DFT results

ZnO (zinc oxide), Li$_{\mathrm{i}}$–N$_{\mathrm{O}}$ complex, charge 0, Cs symmetry, local vibrational mode: the 5th highest of 6, mostly of atoms other than the defect's N and Li, in a phonon gap
functional: r²SCAN
remark: its lab check passed, but had no case like this
wave number within the harmonic approximation: 357 cm-1
harmonic vibrational frequency with ¹⁸O substituted for ¹⁶O at an O site 1.91 Å from the defect Li atom: 342 cm-1

gas-phase reaction Ru(C2H5)Cp(CO)2 + Si(CH3)(OSiH3)3 → Ru(C2H5)(CH3)(CO)2 + Si(OSiH3)3(cyclo[CHCHCHCHCH]), second reactant: a molecular model of a methyl; surface modeled: a low-k organosilicate
functional: ωB97X-D3(BJ)
remark: another of the model's groups binds in the highest saddle, which may lie too low
entropy of activation at 298 K with respect to the free reactants (singlet channel, 1 bar standard state): -233.1 J/(mol K)
zero-point energy of the singlet transition state relative to the separated reactants: 3.6 kJ mol⁻¹

anatase TiO$_2$(101) after fluorination to 10.3 F nm⁻², ligand transfer F* + AlCl(CH3)2 → CH3* + AlFCl(CH3), which hands CH3 to a top Ti atom (originally bonded to 4 O and 2 F), lateral cell area of 1.16 nm²
functional: r2SCAN+rVV10
r(C–Ti) for the newly formed bond, product: 2.05 angstrom

RhCl(PF3)2(ads) → RhCl(PF3)(ads) + PF3(ads) on Rh(211)
functional: rev-vdW-DF2
remark: this method missed its lab check; a bond is so stretched that an adsorbate may be little more than its pieces; it probably has a faster way to split; no saddle, as the path falls straight to the products
activation energy along the proposed path, from the adsorbed reactant: 0.21 eV